Calculations on TaSCl (R3m, #160) with r²SCAN+rVV10 yield a magnetic moment of 0.00 μB/atom.